First-principles data

Q: What does DFT-PBEsol give for a neutral Pb vacancy (VPb) in trigonal PbGe7 (lead germanide) (space group P3m1, #156) (32-atom supercell, Pb-rich conditions)?
A: The defect formation energy is 0.46 eV.

Q: What does HSE06@PBE give for tetragonal NbPO5 (space group P4/nmm, #129)?
A: The calculated widest gap near the Fermi level is 5.308 eV and the calculated gap between filled and empty levels is 5.308 eV.